DFT results

An In atom (bonded to 5 O; 2.76 Å from the defect) at interstitial H (charge +1; as a hydroxyl; nearest metals Zn at 2.3 Å, Zn at 2.5 Å, In at 2.5 Å, In at 2.6 Å and In at 2.8 Å) in amorphous InGaZnO4 was studied in LAK on r²SCAN geometries (remark: such values missed their lab check, which had only other elements; a learned potential made the glass; the sign means little, as η is near 1), where its ¹¹⁵In C_Q equals 237 MHz.